Calculated properties

LDA predicts that Zr2Co in I4/mmm, No. 139 (cell parameters taken from Ti2Co) has a density of states within about 0.2 eV of the Fermi level of 0.840 states/eV per atom and a mean Fermi velocity of 3.896 10⁵ m/s. r2SCAN+rVV10 predicts that TiPtS2Se2 in P-3m1, No. 164 (pressure: 6 GPa) has a density of states within about 0.2 eV of the Fermi level of 0.202 states/eV per atom. r2SCAN predicts that NbMo3 in P4/mmm, No. 123 has a density of states within about 0.2 eV of the Fermi level of 0.506 states/eV per atom, a shear modulus (Hill average) of 108.1 GPa, a Young's modulus (Hill average) of 283.1 GPa, an elastic constant C11 of 449.4 GPa, an elastic constant C12 of 150.4 GPa and an elastic constant C13 of 147.9 GPa. r2SCAN predicts that W3Ta in P4/mmm, No. 123 (cell parameters taken from W3Mo) has a density of states within about 0.2 eV of the Fermi level of 0.332 states/eV per atom and a mean Fermi velocity of 8.155 10⁵ m/s. optB88-vdW predicts that HfMo2N in P4/nmm, No. 129 has a density of states within about 0.2 eV of the Fermi level of 0.473 states/eV per atom. BEEF-vdW gives ScNi4Al in Cmmm, No. 65 a density of states within about 0.2 eV of the Fermi level of 0.600 states/eV per atom. r2SCAN gives LaAlGe2 in P-3m1, No. 164 a density of states within about 0.2 eV of the Fermi level of 0.360 states/eV per atom. r2SCAN+SOC predicts that SrAuIn2Ge in I4mm, No. 107 (under uniaxial strain of +0.5% in the [110] direction) has a density of states within about 0.2 eV of the Fermi level of 0.238 states/eV per atom, an energy relative to the unstrained cell of 0.146 meV/atom and a uniaxial stress, positive in tension of 0.385 GPa. BEEF-vdW predicts that Heusler TiPd2Sn in Fm-3m has a density of states within about 0.2 eV of the Fermi level of 0.651 states/eV per atom and a mean Fermi velocity of 3.257 10⁵ m/s. In the lab, unstrained K (Im-3m) shows a plasma energy of 3.94 eV (from optical plasma edge, core polarisation neglected). In the lab, unstrained K (bcc, Im-3m) shows a plasma energy of 3.72 eV (optical). LDA gives body-centered cubic K (biaxially strained by -2% in the (001) plane) a density of states within about 0.2 eV of the Fermi level of 0.663 states/eV per atom, a mean Fermi velocity of 8.603 10⁵ m/s, a Drude plasma energy (mean over directions) of 4.706 eV, a Drude plasma energy (in the basal plane) of 4.710 eV, a Drude plasma energy (along c) of 4.699 eV and a resistivity times mean free path, ρλ (mean over directions) of 19.01 10⁻¹⁶ Ω m². WC gives LuSc2InN in P4/mmm, No. 123 a density of states within about 0.2 eV of the Fermi level of 0.442 states/eV per atom. PBEsol gives CuAl in P6/mmm, No. 191 a density of states within about 0.2 eV of the Fermi level of 0.286 states/eV per atom. HSE12 predicts that CaFe2Si2 in I4/mmm, No. 139 (under uniaxial strain of -1% in the [100] direction) has a density of states within about 0.2 eV of the Fermi level of 0.312 states/eV per atom, a spin polarisation near the Fermi level of -22.75 % and a largest spin moment on one atom of 3.190 μB. PBEsol gives Nb6WZn in I4/mmm, No. 139 a density of states within about 0.2 eV of the Fermi level of 1.066 states/eV per atom, a shear modulus (Hill average) of 48.42 GPa, a Young's modulus (Hill average) of 133.8 GPa, an elastic constant C11 of 276.9 GPa, an elastic constant C12 of 153.4 GPa and an elastic constant C13 of 143.8 GPa. rMS-RPBEl predicts that TiCu2 in P6/mmm, No. 191 has a density of states within about 0.2 eV of the Fermi level of 0.690 states/eV per atom and a mean Fermi velocity of 4.082 10⁵ m/s. optB88-vdW gives CrNbWN3 in P3m1 (remark: not the ground state; doubtful) a density of states within about 0.2 eV of the Fermi level of 0.651 states/eV per atom.